wurtzite aluminium nitride (P6$_3$mc, hexagonal), v$_{N}$-C$_{N}$ pair, charge +3, spin 1/2, about Cs symmetry, nucleus: N with 4 Al at 1.81 to 1.92 Å, 3.05 Å from the atom with the most spin, mean of 2 alike / HSE06 / ¹⁴N isotropic hyperfine coupling constant 0.80 MHz / ¹⁴N anisotropic hyperfine constant b (A∥ = a + 2b) 0.83 MHz / ¹⁴N nuclear quadrupole coupling constant -0.39 MHz / nuclear quadrupole coupling asymmetry η 0.79 / Voronoi spin population of the atom 0.012 electrons / N$_p$↑ − N$_p$↓ in the atom's PAW sphere 0.009 electrons
4H-carborundum, N$_{i}$-N$_{C}$ pair, 4H polytype, charge +1, spin 1/2, on the quasi-cubic site of C, about Cs symmetry, nucleus: N with 1 C at 1.38 Å and 2 Si at 1.67 to 1.72 Å, part of the defect, 1.38 Å from the atom with the most spin / HSE06 / ¹⁴N isotropic hyperfine coupling constant -2.41 MHz / ¹⁴N anisotropic hyperfine constant b (A∥ = a + 2b) 4.35 MHz / ¹⁴N nuclear quadrupole coupling constant -3.39 MHz / nuclear quadrupole coupling asymmetry η 0.31 / Voronoi spin population of the atom 0.069 electrons / N$_p$↑ − N$_p$↓ in the atom's PAW sphere 0.038 electrons